Calculated properties

Calculations on the reaction O-Si(OEt)3* + N2H4 → O-Si(OEt)2(NHNH2)* + EtOH (co-reactant's ligand exchange; following O-H* + Si(OEt)4 → O-Si(OEt)3* + EtOH; the grafted Si is bonded to one O of the surface) on α-cristobalite SiO2(101) surface with 4.9 single silanol groups/nm² (calculated in a cell of 1.63 square nanometers) with HSE06-D3(BJ)//r2SCAN+rVV10 yield a theoretical gap between the highest occupied and lowest unoccupied levels of the unreacted thin slab (surface states included) of 7.08 eV, a vacuum-referenced highest occupied level of the unreacted slab of -7.99 eV, a lowest unoccupied orbital energy of the unreacted slab on the vacuum scale of -0.90 eV, a theoretical HOMO–LUMO gap of the thin slab at the TS (including surface states) of 6.37 eV, a theoretical thin-slab E_g including surface states after reaction and desorption of any gaseous byproduct of 6.48 eV and an ε_HOMO of the product slab relative to the vacuum level after removal of any volatile product of -7.22 eV.